Task: estimate the HSE06 result for Pd2NiF8 in C2/m (remark: not the ground state; doubtful: it includes the strain energy of another functional's geometry).
Answer: formation energy -1.53 eV/atom

Task: estimate the MACE-MPA-0 (machine-learned potential) result for ScZr2Fe in Pnma, #62.
Answer: formation energy -0.10 eV/atom

Q: What does r²SCAN give for Pd3AgCu4In4 in P3m1, #156?
A: The formation energy is -0.19 eV/atom.

Q: What does WC give for HfZr3Si8 in Cm (remark: doubtful: it includes the strain energy of another functional's geometry)?
A: The formation energy is -0.71 eV/atom.